First-principles data

With r²SCAN+rVV10, we obtain for C2/c CaGa₄O₇(100) on P4₂/mnm iron(II) fluoride (101) a work of separation of 1.45 J/m², a shortest distance across of 1.91 Å and an interface dipole of 0.10 eV.
Calculations on rhodium(001) on zircon-structured yttrium phosphate (100) with r²SCAN+rVV10 (remark: this method failed a lab check: a work of adhesion's change between two substrates) yield a work of separation of 1.00 J/m², a work of adhesion (at most twice the metal's surface energy) of 1.00 J/m² and a contact angle of 132 degrees.
Calculations on Fm3̄m barium fluoride (111) on P6₃/mmc molybdenum disulfide (0001) with r²SCAN+rVV10 yield a work of separation of 0.27 J/m², a shortest distance across of 2.90 Å and an interface dipole of 0.14 eV.
With r²SCAN+rVV10, we obtain for F4̄3m gallium arsenide (110) on I4̄2d magnesium silicon arsenide (101) a work of separation of 0.87 J/m², a shortest distance across of 2.37 Å and an interface dipole of 0.05 eV.
Calculations on I4/mcm pentatungsten trisilicide (110) on F4̄3m aluminum antimonide (110) with r²SCAN+rVV10 (remark: this method failed a lab check: work of separation) yield a work of separation of 2.39 J/m².
With r²SCAN+rVV10, we obtain for P1̄ In₄Sn₃O₁₂(011̄) on Fm3̄m hafnium oxide (111) a work of separation of 2.34 J/m², a shortest distance across of 2.04 Å and an interface dipole of -0.20 eV.
Calculations on P6₃/mmc thallium(0001) on Fd3̄m iron(II,III) oxide (111) with r²SCAN+rVV10 yield a work of separation of 1.14 J/m², a shortest distance across of 2.49 Å and a contact potential of -1.39 eV.
With r²SCAN+rVV10, we obtain for Cu(111) on Bi2O3(−101) (bismite structure) (remark: this method failed a lab check: a work of adhesion's change between two substrates) a work of separation of 0.76 J/m², a work of adhesion (at most twice the metal's surface energy) of 0.76 J/m² and a contact angle of 126 degrees.
With r²SCAN+rVV10, we obtain for Im-3m Mo(110) on Fm-3m Ir(110) a work of separation of 5.93 J/m², a shortest distance across of 2.52 Å and a contact potential of -0.37 eV.
With r²SCAN+rVV10, we obtain for Fm3̄m yttrium monoselenide (100) on R3m barium titanate (112̄0) (remark: this method failed a lab check: work of separation) a work of separation of 1.63 J/m².
With r²SCAN+rVV10, we obtain for Pt₃Sn(111) on Sr-terminated orthorhombic perovskite-structured strontium stannate (010) (remark: this method failed a lab check: a work of adhesion's change between two substrates) a work of separation of 1.16 J/m², a work of adhesion (at most twice the metal's surface energy) of 1.16 J/m² and a contact angle of 109 degrees.
Calculations on I4̄2d silver indium sulfide (101) on Fm3̄m lead selenide (100) with r²SCAN+rVV10 yield a work of separation of 0.47 J/m², a shortest distance across of 2.67 Å and an interface dipole of 1.39 eV.
With r²SCAN+rVV10, we obtain for AgMg(110) on titanium disilicide (010) (C54 type) a work of separation of 1.94 J/m², a work of adhesion (at most twice the metal's surface energy) of 1.94 J/m², a contact angle of 39 degrees and a spacing of 1.94 Å.
Calculations on P63/mmc Nb4AlC3(0001) on P63cm GdInO3(11-20) with r²SCAN+rVV10 (remark: this method failed a lab check: work of separation) yield a work of separation of 2.53 J/m².
With r²SCAN+rVV10, we obtain for P6/mmm YGa₂(112̄0) on P1̄ Fe₃Al₂Si₃(001) (remark: this method failed a lab check: work of separation) a work of separation of 2.85 J/m².
With r²SCAN+rVV10, we obtain for P3̄m1 Zr₅Te₆(101̄1) on Pa3̄ platinum diarsenide (100) (remark: this method failed a lab check: work of separation) a work of separation of 1.11 J/m².